Calculated properties

According to r²SCAN+U, Cr₃Fe₂K₂O₉ (P3̄m1, trigonal) (element: K) has a calculated Eg after K filling of 2.22 eV.